According to r²SCAN+rVV10, rhombohedral Ba2NiP (R3m, #160) has an avg. Bader charge (Ba) of 0.84 e, an avg. Bader charge (Ni) of -0.30 e and an avg. Bader charge (P) of -1.25 e. At the r2SCAN level, orthorhombic Ta11Nb4B20 (Immm, #71) shows an avg. Bader charge (Ta) of 1.20 e, an avg. Bader charge (Nb) of 1.42 e and an avg. Bader charge (B) of -0.94 e. At the r2SCAN level, orthorhombic NbV2C (Cmcm, #63) shows an avg. Bader charge (Nb) of 0.59 e, an avg. Bader charge (V) of 0.62 e and an avg. Bader charge (C) of -1.82 e. At the r²SCAN+rVV10 level, monoclinic C15H14BrNO (C2, #5) shows an avg. Bader charge (C) of 0.09 e, an avg. Bader charge (H) of 0.09 e, an avg. Bader charge (O) of -1.21 e, an avg. Bader charge (N) of -1.27 e and an avg. Bader charge (Br) of -0.09 e. According to r2SCAN, tetragonal RhPd5 (P4/mmm, #123) has an avg. Bader charge (Rh) of 0.11 e and an avg. Bader charge (Pd) of -0.02 e. According to r2SCAN, Pt2B (P21/c) has an avg. Bader charge (Pt) of -0.21 e and an avg. Bader charge (B) of 0.42 e. At the r2SCAN level, PtSi3As2 (P1) shows an avg. Bader charge (Pt) of -1.30 e, an avg. Bader charge (Si) of 1.07 e and an avg. Bader charge (As) of -0.96 e. At the r2SCAN level, monoclinic Sc6Ge2SiSe3 (C2/m, #12) shows an avg. Bader charge (Sc) of 1.62 e, an avg. Bader charge (Ge) of -1.83 e, an avg. Bader charge (Si) of -1.86 e and an avg. Bader charge (Se) of -1.40 e.